hybrid DFT (HSE06) predicts that the hydrogen interstitial in thulium actinium tungsten oxide (TmAcWO₆) [No. 149] (remark: 4f levels left out) has a (0/+) donor level above the valence band of 3.89 eV, a (0/+) donor level below the conduction band of 0.79 eV, a (-/0) acceptor level above the valence band of 4.32 eV and a (-/0) acceptor level below the conduction band of 0.36 eV.
r2SCAN with HSE06 band edges gives erbium replacing tin in tin(IV) sulfite (Sn(SO₃)₂) [No. 14] (remark: further charges may be stable; 4f levels left out) a (-/0) acceptor level above the valence band of 1.97 eV and a (-/0) acceptor level below the conduction band of 2.41 eV.
DFT (r2SCAN) predicts that a complex of lithium replacing aluminum and lithium replacing aluminum in aluminum nitride (AlN) (remark: Li_Al–Li_Al(-4) may not be converged; Li_Al–Li_Al can rearrange into a lower defect) has a (4-/3-) transition level above the valence band of 3.05 eV.
hybrid DFT (HSE06) predicts that a vacancy on the phosphorus sublattice in chalcopyrite cadmium silicon phosphide (remark: further charges may be stable) has a (+/3+) transition level above the valence band of 0.31 eV, a (+/3+) transition level below the conduction band of 1.70 eV, a (0/+) donor level above the valence band of 0.86 eV, a (0/+) donor level below the conduction band of 1.15 eV, a (-/0) acceptor level above the valence band of 1.03 eV and a (-/0) acceptor level below the conduction band of 0.99 eV.
hybrid DFT (HSE06) predicts that sulfur replacing phosphorus in barium indium phosphide (Ba₂In₅P₅) [No. 62] (4c position, (x, y, z) = (0.38, 0.25, 0.51)) has a (0/+) donor level above the valence band of 0.84 eV and a (0/+) donor level below the conduction band of 0.02 eV.
hybrid DFT (HSE06) predicts that an antimony self-interstitial in calcium copper antimonide (CaCuSb) [No. 194] (remark: further charges may be stable) has a (-/0) acceptor level above the valence band of 0.00 eV and a (-/0) acceptor level below the conduction band of 0.29 eV.
r2SCAN+rVV10 with HSE06 band edges gives chlorine replacing oxygen in Bi₃O₂S₃ [No. 139] (remark: further charges may be stable) a (0/+) donor level above the valence band of 0.84 eV and a (0/+) donor level below the conduction band of 0.00 eV.
DD-RSH-CAM gives a vacancy on the nitrogen sublattice in wurtzite-derived zinc silicon nitride (Wyckoff position 4a (0.11, 0.15, 0.41)) (remark: further charges may be stable) a (+/3+) transition level above the valence band of 1.38 eV, a (+/3+) transition level below the conduction band of 4.11 eV, a (0/+) donor level above the valence band of 4.20 eV, a (0/+) donor level below the conduction band of 1.30 eV, a (-/0) acceptor level above the valence band of 4.57 eV and a (-/0) acceptor level below the conduction band of 0.93 eV.
r2SCAN with HSE06 band edges predicts that silicon replacing aluminum in BABF (BaAl(BO₃)F₂) [No. 190] (remark: further charges may be stable) has a (-/+) transition level above the valence band of 6.44 eV and a (-/+) transition level below the conduction band of 1.86 eV.
r2SCAN with HSE06 band edges predicts that a vacancy on the selenium sublattice in copper magnesium gallium selenide (CuMg₂GaSe₄) [No. 121] has a (0/2+) transition level above the valence band of 0.79 eV and a (0/2+) transition level below the conduction band of 1.43 eV.
r2SCAN with HSE06 band edges predicts that a tantalum self-interstitial in M-type terbium tantalate (remark: further charges may be stable; 4f levels left out) has a (3+/5+) transition level above the valence band of 2.99 eV, a (3+/5+) transition level below the conduction band of 2.72 eV, a (2+/3+) triple donor level above the valence band of 3.61 eV, a (2+/3+) triple donor level below the conduction band of 2.09 eV, a (+/2+) double donor level above the valence band of 3.63 eV and a (+/2+) double donor level below the conduction band of 2.08 eV.
r2SCAN with HSE06 band edges predicts that a vacancy on the nitrogen sublattice in orthorhombic magnesium germanium nitride [No. 33] (Wyckoff position 4a (0.1, 0.14, 0.41)) has a (-/0) acceptor level above the valence band of 3.34 eV and a (-/0) acceptor level below the conduction band of 0.80 eV.
DFT (r2SCAN) gives a complex of indium replacing gallium and the hydrogen interstitial in beta-gallium(III) oxide [No. 12] (remark: at or just beyond a band edge in HSE06) a (-/+) transition level above the valence band of 3.43 eV.
r2SCAN+rVV10 with HSE06 band edges gives magnesium replacing copper in CuGa₂AsTe₂ [No. 119] a (0/+) donor level above the valence band of 0.93 eV and a (0/+) donor level below the conduction band of 0.01 eV.
hybrid DFT (HSE06) gives a complex of scandium replacing silicon and the hydrogen interstitial in 4H-silicon carbide (remark: at or just beyond a band edge in HSE06) a (0/+) donor level above the valence band of -0.06 eV and a (0/+) donor level below the conduction band of 3.20 eV.
hybrid DFT (HSE06) gives Sb vacancy in Ga4AlSb5 [R3m] (site 3a at 0 0 0.25) a (-/+) transition level above the valence band of 0.47 eV, a (-/+) transition level below the conduction band of 0.50 eV, a (2-/-) double acceptor level above the valence band of 0.49 eV, a (2-/-) double acceptor level below the conduction band of 0.47 eV, a (3-/2-) triple acceptor level above the valence band of 0.51 eV and a (3-/2-) triple acceptor level below the conduction band of 0.46 eV.